DFT results

AM05 predicts that HfTa2WC4 [R3m] (-3% biaxial strain in the (0001) plane) has a density of states within about 0.4 eV of the Fermi level of 0.301 states/eV per atom.